Q: What does PET-OMat-S (machine-learned potential) give for Ga₅AlSb₆ [C222, orthorhombic]?
A: The lowest optical phonon frequency at Γ (imaginary shown as negative) is 56.95 cm^-1, the mean phonon thermal conductivity κph at a temperature of 300 K is 22.52 W/(m K) and the direction-averaged lattice contribution to the thermal conductivity at room temperature with every element isotopically pure is 22.88 W/(m K).

Task: estimate the GFN1-xTB (tight binding) result for Be₃ZnSe₄ [P-43m, cubic] (under 5 GPa).
Answer: lowest optical phonon frequency at Γ (imaginary shown as negative) 111.7 cm^-1

Q: What does MEAM (force field) give for PtNi₃ [R-3m, rhombohedral]?
A: The lowest optical phonon frequency at Γ (imaginary shown as negative) is 85.18 cm^-1.

Task: estimate the r2SCAN result for TaNbAu₃ [Cmcm, orthorhombic].
Answer: lowest optical phonon frequency at Γ (imaginary shown as negative) 56.12 cm^-1

Task: estimate the r2SCAN result for SrHg₂In₂ [I4/mmm, tetragonal] (lattice parameters set to SrHg₂Al₂ values).
Answer: lowest optical phonon frequency at Γ (imaginary shown as negative) 41.24 cm^-1

Task: estimate the EAM (force field) result for TaPt [Pmma, orthorhombic] (remark: doubtful: it relaxed to a cell whose proportions differ from the given one's by over 8%).
Answer: lowest optical phonon frequency at Γ (imaginary shown as negative) -69.56 cm^-1

Q: What does r2SCAN give for Li2RaGeSe4 [I-42m] (+0.8% biaxial strain in the (001) plane)?
A: The lowest optical phonon frequency at Γ (imaginary shown as negative) is 56.18 cm^-1.

Q: What does MACE-MPA-0 (machine-learned potential) give for MgCdPd₃Si [R3m, rhombohedral] (+1.6% uniaxial deformation along [1-100])?
A: The lowest optical phonon frequency at Γ (imaginary shown as negative) is -39.67 cm^-1.

Q: What does PBEsol give for BaSr2Mg [P4/mmm]?
A: The lowest optical phonon frequency at Γ (imaginary shown as negative) is 46.69 cm^-1, the basal-plane ρe-ph at room temperature is 53.48 uOhm cm, the e-ph resistivity at room temperature (I ∥ c) is 74.81 uOhm cm, the EPC constant λ is 0.399 and the mean free path of electrons at room temperature is 4.708 nm.

Task: estimate the MACE-MPA-0 (machine-learned potential) result for BaIrNiGa [R3m, rhombohedral].
Answer: lowest optical phonon frequency at Γ (imaginary shown as negative) 43.82 cm^-1

Task: estimate the AM05 result for Rh2ZnAl [P4/mmm].
Answer: lowest optical phonon frequency at Γ (imaginary shown as negative) 144.2 cm^-1

Task: estimate the CHGNet 0.3.0 (machine-learned potential) result for Pt₂Te [P6₃/mmc, hexagonal] (+4.5% uniaxial deformation along [1-100]).
Answer: lowest optical phonon frequency at Γ (imaginary shown as negative) 58.50 cm^-1

Q: What does PET-OMAD-S (machine-learned potential) give for SiS₂ [Pna2₁, orthorhombic]?
A: The lowest optical phonon frequency at Γ (imaginary shown as negative) is 83.02 cm^-1.

Q: What does r2SCAN give for Na₂ZnSnSTe₃ [Cm, monoclinic]?
A: The lowest optical phonon frequency at Γ (imaginary shown as negative) is 39.51 cm^-1.

Task: estimate the HSE06 result for NiAsTe [Pmn2₁, orthorhombic].
Answer: lowest optical phonon frequency at Γ (imaginary shown as negative) 90.91 cm^-1

Q: What does HSE06 give for tetragonal YSi₂ (ε_biax = +3% in the (110) plane)?
A: The lowest optical phonon frequency at Γ (imaginary shown as negative) is 88.45 cm^-1.

Q: What does SevenNet-l3i5 (machine-learned potential) give for Mn₃FeNi₂ [P4/mmm, tetragonal] (ε_biax = -1.5% in the (110) plane) (remark: doubtful: it relaxed to a cell whose proportions differ from the given one's by over 8%)?
A: The lowest optical phonon frequency at Γ (imaginary shown as negative) is 132.3 cm^-1.

Task: estimate the rVV10 result for γ-InSe [R3m, rhombohedral] (-3% uniaxial deformation along [1-100]).
Answer: lowest optical phonon frequency at Γ (imaginary shown as negative) 36.69 cm^-1

Task: estimate the r2SCAN result for PbGe₅ [P6₃mc, hexagonal] (remark: metallic, and in good metals electrons carry most of the heat; the lattice part leaves out scattering by electrons, so may be too high).
Answer: lowest optical phonon frequency at Γ (imaginary shown as negative) 24.49 cm^-1, mean phonon thermal conductivity κph at a temperature of 300 K 10.03 W/(m K), lattice thermal conductivity κ⊥ (normal to c) at room temperature 12.51 W/(m K) and direction-averaged lattice contribution to the thermal conductivity at room temperature with every element isotopically pure 10.75 W/(m K)

Q: What does HSE06 give for MgSc₂In [Pmmm, orthorhombic]?
A: The lowest optical phonon frequency at Γ (imaginary shown as negative) is 119.9 cm^-1.

Q: What does r2SCAN give for HfIr [P4/mmm, tetragonal] (lattice parameters set to NbIr values)?
A: The lowest optical phonon frequency at Γ (imaginary shown as negative) is 129.3 cm^-1.

Q: What does PBEsol give for VFe₂ [I4/mmm, tetragonal] (remark: doubtful)?
A: The lowest optical phonon frequency at Γ (imaginary shown as negative) is 225.4 cm^-1.

Task: estimate the PET-MAD-S 1.6+D3(BJ) (machine-learned potential) result for Ba₂AgSb [R3m, rhombohedral].
Answer: lowest optical phonon frequency at Γ (imaginary shown as negative) 58.51 cm^-1, mean phonon thermal conductivity κph at a temperature of 300 K 1.074 W/(m K), lattice thermal conductivity κ⊥ (normal to c) at room temperature 1.051 W/(m K), c-axis phonon thermal conductivity κph at room temperature 1.120 W/(m K) and direction-averaged lattice contribution to the thermal conductivity at room temperature with every element isotopically pure 1.077 W/(m K)

Task: estimate the PBEsol result for Li₂TlNO₄ [I-42m, tetragonal].
Answer: lowest optical phonon frequency at Γ (imaginary shown as negative) 59.87 cm^-1, direction-averaged optical dielectric constant 4.193, directionally averaged long-wavelength refractive index 2.048 and extraordinary minus ordinary refractive index 0.006